DFT results

CaZn2P2 (P-3m1), (11-20) surface, 4.0 Å film
functional: WC
EA: 2.90 eV

Cr2I3Br3, atomically thin sheet
functional: MS2
directional harmonic mean hole mass ⟨1/m_h*⟩⁻¹: 1.012 m0
highest spin moment of any atom: 2.770 Bohr magnetons